BaLaC (barium lanthanum carbide) in P4/nmm was studied in MACE-MPA-0 (machine-learned potential), where its atomic volume equals 32.0 A^3/atom.